Simulation summary

gaseous InHI2, name: hydridodiiodoindium by G0W0@ωB97X-D3(BJ)//ωB97X-D3(BJ) (remark: not checked against measurements) → binding energy of occupied level 8, counted from the highest, with levels of like energy grouped 21.2 eV, binding energy of occupied level 9, counted from the highest, with levels of like energy grouped 25.7 eV
gaseous SnF3I, name: trifluoroiodotin by G0W0@ωB97X-D3(BJ)//ωB97X-D3(BJ) (remark: not checked against measurements) → binding energy of occupied level 8, counted from the highest, with levels of like energy grouped 23.0 eV, binding energy of occupied level 9, counted from the highest, with levels of like energy grouped 36.3 eV
gaseous AlF3(C2H4), name: (ethylene)trifluoroaluminium by G0W0@ωB97X-D3(BJ)//ωB97X-D3(BJ) (remark: not checked against measurements) → binding energy of occupied level 8, counted from the highest, with levels of like energy grouped 16.0 eV, binding energy of occupied level 9, counted from the highest, with levels of like energy grouped 16.7 eV, binding energy of occupied level 10, counted from the highest, with levels of like energy grouped 17.3 eV, binding energy of occupied level 11, counted from the highest, with levels of like energy grouped 18.2 eV, binding energy of occupied level 12, counted from the highest, with levels of like energy grouped 21.4 eV, binding energy of occupied level 13, counted from the highest, with levels of like energy grouped 26.6 eV
gaseous InH2(OSiMe3), name: dihydrido(trimethylsiloxo)indium by G0W0@ωB97X-D3(BJ)//ωB97X-D3(BJ) (remark: not checked against measurements) → binding energy of occupied level 8, counted from the highest, with levels of like energy grouped 14.5 eV, binding energy of occupied level 9, counted from the highest, with levels of like energy grouped 15.9 eV, binding energy of occupied level 10, counted from the highest, with levels of like energy grouped 21.8 eV, binding energy of occupied level 11, counted from the highest, with levels of like energy grouped 22.6 eV, binding energy of occupied level 12, counted from the highest, with levels of like energy grouped 24.8 eV, binding energy of occupied level 13, counted from the highest, with levels of like energy grouped 25.1 eV
gaseous ZnBrI, name: bromoiodozinc by G0W0@ωB97X-D3(BJ)//ωB97X-D3(BJ) (remark: not checked against measurements) → binding energy of occupied level 8, counted from the highest, with levels of like energy grouped 24.1 eV
gaseous Si(CF3)F, name: fluoro(trifluoromethyl)silicon by G0W0@ωB97X-D3(BJ)//ωB97X-D3(BJ) (remark: not checked against measurements) → binding energy of occupied level 8, counted from the highest, with levels of like energy grouped 20.3 eV, binding energy of occupied level 9, counted from the highest, with levels of like energy grouped 23.5 eV, binding energy of occupied level 10, counted from the highest, with levels of like energy grouped 38.0 eV, binding energy of occupied level 11, counted from the highest, with levels of like energy grouped 40.5 eV
gaseous Al(Me-amd), name: (N,N'-dimethylacetamidinato)aluminium by G0W0@ωB97X-D3(BJ)//ωB97X-D3(BJ) (remark: not checked against measurements) → binding energy of occupied level 8, counted from the highest, with levels of like energy grouped 14.7 eV, binding energy of occupied level 9, counted from the highest, with levels of like energy grouped 15.0 eV, binding energy of occupied level 10, counted from the highest, with levels of like energy grouped 15.9 eV, binding energy of occupied level 11, counted from the highest, with levels of like energy grouped 16.6 eV, binding energy of occupied level 12, counted from the highest, with levels of like energy grouped 16.7 eV, binding energy of occupied level 13, counted from the highest, with levels of like energy grouped 17.7 eV
gaseous SbH2(NEt2), name: (diethylamido)dihydridoantimony by G0W0@ωB97X-D3(BJ)//ωB97X-D3(BJ) (remark: not checked against measurements) → binding energy of occupied level 8, counted from the highest, with levels of like energy grouped 13.6 eV, binding energy of occupied level 9, counted from the highest, with levels of like energy grouped 14.4 eV, binding energy of occupied level 10, counted from the highest, with levels of like energy grouped 15.5 eV, binding energy of occupied level 11, counted from the highest, with levels of like energy grouped 16.0 eV, binding energy of occupied level 12, counted from the highest, with levels of like energy grouped 17.7 eV, binding energy of occupied level 13, counted from the highest, with levels of like energy grouped 19.6 eV
gaseous SH(OMe), name: hydrido(methoxo)sulfur by G0W0@ωB97X-D3(BJ)//ωB97X-D3(BJ) (remark: not checked against measurements) → binding energy of occupied level 8, counted from the highest, with levels of like energy grouped 21.6 eV, binding energy of occupied level 9, counted from the highest, with levels of like energy grouped 24.0 eV, binding energy of occupied level 10, counted from the highest, with levels of like energy grouped 32.3 eV
gaseous CClBr3, name: tribromochloromethane by G0W0@ωB97X-D3(BJ)//ωB97X-D3(BJ) (remark: not checked against measurements) → binding energy of occupied level 8, counted from the highest, with levels of like energy grouped 25.1 eV, binding energy of occupied level 9, counted from the highest, with levels of like energy grouped 25.7 eV, binding energy of occupied level 10, counted from the highest, with levels of like energy grouped 28.5 eV
gaseous CFBr3, name: tribromofluoromethane by G0W0@ωB97X-D3(BJ)//ωB97X-D3(BJ) (remark: not checked against measurements) → binding energy of occupied level 8, counted from the highest, with levels of like energy grouped 21.5 eV, binding energy of occupied level 9, counted from the highest, with levels of like energy grouped 25.2 eV, binding energy of occupied level 10, counted from the highest, with levels of like energy grouped 27.3 eV, binding energy of occupied level 11, counted from the highest, with levels of like energy grouped 39.3 eV
gaseous Al(CH2SiMe3)Cl2, name: dichloro(trimethylsilylmethyl)aluminium by G0W0@ωB97X-D3(BJ)//ωB97X-D3(BJ) (remark: not checked against measurements) → binding energy of occupied level 8, counted from the highest, with levels of like energy grouped 13.8 eV, binding energy of occupied level 9, counted from the highest, with levels of like energy grouped 14.2 eV, binding energy of occupied level 10, counted from the highest, with levels of like energy grouped 14.5 eV, binding energy of occupied level 11, counted from the highest, with levels of like energy grouped 14.9 eV, binding energy of occupied level 12, counted from the highest, with levels of like energy grouped 15.3 eV, binding energy of occupied level 13, counted from the highest, with levels of like energy grouped 16.0 eV
gaseous [ZnBr2]2, name: zinc dibromide dimer by G0W0@ωB97X-D3(BJ)//ωB97X-D3(BJ) (remark: not checked against measurements) → binding energy of occupied level 8, counted from the highest, with levels of like energy grouped 12.7 eV, binding energy of occupied level 9, counted from the highest, with levels of like energy grouped 14.0 eV, binding energy of occupied level 10, counted from the highest, with levels of like energy grouped 14.4 eV, binding energy of occupied level 11, counted from the highest, with levels of like energy grouped 18.5 eV, binding energy of occupied level 12, counted from the highest, with levels of like energy grouped 23.8 eV, binding energy of occupied level 13, counted from the highest, with levels of like energy grouped 24.9 eV
gaseous Al(EtCp), name: (ethylcyclopentadienyl)aluminium by G0W0@ωB97X-D3(BJ)//ωB97X-D3(BJ) (remark: not checked against measurements) → binding energy of occupied level 8, counted from the highest, with levels of like energy grouped 14.5 eV, binding energy of occupied level 9, counted from the highest, with levels of like energy grouped 14.7 eV, binding energy of occupied level 10, counted from the highest, with levels of like energy grouped 15.5 eV, binding energy of occupied level 11, counted from the highest, with levels of like energy grouped 16.9 eV, binding energy of occupied level 12, counted from the highest, with levels of like energy grouped 17.8 eV, binding energy of occupied level 13, counted from the highest, with levels of like energy grouped 18.2 eV
gaseous AlF3(PMe3), name: trifluoro(trimethylphosphine)aluminium by G0W0@ωB97X-D3(BJ)//ωB97X-D3(BJ) (remark: not checked against measurements) → binding energy of occupied level 8, counted from the highest, with levels of like energy grouped 15.1 eV, binding energy of occupied level 9, counted from the highest, with levels of like energy grouped 15.4 eV, binding energy of occupied level 10, counted from the highest, with levels of like energy grouped 16.1 eV, binding energy of occupied level 11, counted from the highest, with levels of like energy grouped 16.2 eV, binding energy of occupied level 12, counted from the highest, with levels of like energy grouped 16.6 eV, binding energy of occupied level 13, counted from the highest, with levels of like energy grouped 19.2 eV
gaseous SnOCl2, name: dichlorooxotin by G0W0@ωB97X-D3(BJ)//ωB97X-D3(BJ) (remark: not checked against measurements) → binding energy of occupied level 8, counted from the highest, with levels of like energy grouped 17.0 eV, binding energy of occupied level 9, counted from the highest, with levels of like energy grouped 25.8 eV, binding energy of occupied level 10, counted from the highest, with levels of like energy grouped 26.2 eV, binding energy of occupied level 11, counted from the highest, with levels of like energy grouped 27.4 eV
gaseous InCl2(OEt), name: dichloro(ethoxo)indium by G0W0@ωB97X-D3(BJ)//ωB97X-D3(BJ) (remark: not checked against measurements) → binding energy of occupied level 8, counted from the highest, with levels of like energy grouped 14.2 eV, binding energy of occupied level 9, counted from the highest, with levels of like energy grouped 15.1 eV, binding energy of occupied level 10, counted from the highest, with levels of like energy grouped 15.8 eV, binding energy of occupied level 11, counted from the highest, with levels of like energy grouped 16.7 eV, binding energy of occupied level 12, counted from the highest, with levels of like energy grouped 20.5 eV, binding energy of occupied level 13, counted from the highest, with levels of like energy grouped 24.1 eV
gaseous GaMe2(StBu), name: (tert-butanethiolato)dimethylgallium by G0W0@ωB97X-D3(BJ)//ωB97X-D3(BJ) (remark: not checked against measurements) → binding energy of occupied level 8, counted from the highest, with levels of like energy grouped 13.8 eV, binding energy of occupied level 9, counted from the highest, with levels of like energy grouped 14.1 eV, binding energy of occupied level 10, counted from the highest, with levels of like energy grouped 15.4 eV, binding energy of occupied level 11, counted from the highest, with levels of like energy grouped 17.8 eV, binding energy of occupied level 12, counted from the highest, with levels of like energy grouped 21.5 eV, binding energy of occupied level 13, counted from the highest, with levels of like energy grouped 22.2 eV
gaseous SiH2MeCl, name: chloro(methyl)silane by G0W0@ωB97X-D3(BJ)//ωB97X-D3(BJ) (remark: not checked against measurements) → binding energy of occupied level 8, counted from the highest, with levels of like energy grouped 23.2 eV, binding energy of occupied level 9, counted from the highest, with levels of like energy grouped 25.2 eV
gaseous Al(OAc)3, name: tris(acetato)aluminium by G0W0@ωB97X-D3(BJ)//ωB97X-D3(BJ) (remark: not checked against measurements) → binding energy of occupied level 8, counted from the highest, with levels of like energy grouped 16.1 eV, binding energy of occupied level 9, counted from the highest, with levels of like energy grouped 16.4 eV, binding energy of occupied level 10, counted from the highest, with levels of like energy grouped 16.6 eV, binding energy of occupied level 11, counted from the highest, with levels of like energy grouped 16.9 eV, binding energy of occupied level 12, counted from the highest, with levels of like energy grouped 17.3 eV, binding energy of occupied level 13, counted from the highest, with levels of like energy grouped 18.7 eV
gaseous TeCl(OiPr), name: chloro(isopropoxo)tellurium by G0W0@ωB97X-D3(BJ)//ωB97X-D3(BJ) (remark: not checked against measurements) → binding energy of occupied level 8, counted from the highest, with levels of like energy grouped 13.7 eV, binding energy of occupied level 9, counted from the highest, with levels of like energy grouped 14.1 eV, binding energy of occupied level 10, counted from the highest, with levels of like energy grouped 15.2 eV, binding energy of occupied level 11, counted from the highest, with levels of like energy grouped 15.7 eV, binding energy of occupied level 12, counted from the highest, with levels of like energy grouped 16.4 eV, binding energy of occupied level 13, counted from the highest, with levels of like energy grouped 19.1 eV
gaseous InCl3(py), name: trichloro(pyridine)indium by G0W0@ωB97X-D3(BJ)//ωB97X-D3(BJ) (remark: not checked against measurements) → binding energy of occupied level 8, counted from the highest, with levels of like energy grouped 14.3 eV, binding energy of occupied level 9, counted from the highest, with levels of like energy grouped 14.4 eV, binding energy of occupied level 10, counted from the highest, with levels of like energy grouped 15.3 eV, binding energy of occupied level 11, counted from the highest, with levels of like energy grouped 16.2 eV, binding energy of occupied level 12, counted from the highest, with levels of like energy grouped 17.5 eV, binding energy of occupied level 13, counted from the highest, with levels of like energy grouped 17.6 eV
gaseous AlCl2(NHMe), name: dichloro(methylamido)aluminium by G0W0@ωB97X-D3(BJ)//ωB97X-D3(BJ) (remark: not checked against measurements) → binding energy of occupied level 8, counted from the highest, with levels of like energy grouped 14.5 eV, binding energy of occupied level 9, counted from the highest, with levels of like energy grouped 15.3 eV, binding energy of occupied level 10, counted from the highest, with levels of like energy grouped 15.4 eV, binding energy of occupied level 11, counted from the highest, with levels of like energy grouped 16.9 eV, binding energy of occupied level 12, counted from the highest, with levels of like energy grouped 22.1 eV, binding energy of occupied level 13, counted from the highest, with levels of like energy grouped 25.1 eV
gaseous SiMeF3, name: trifluoro(methyl)silane by G0W0@ωB97X-D3(BJ)//ωB97X-D3(BJ) (remark: not checked against measurements) → binding energy of occupied level 8, counted from the highest, with levels of like energy grouped 20.1 eV, binding energy of occupied level 9, counted from the highest, with levels of like energy grouped 23.9 eV, binding energy of occupied level 10, counted from the highest, with levels of like energy grouped 37.7 eV, binding energy of occupied level 11, counted from the highest, with levels of like energy grouped 38.5 eV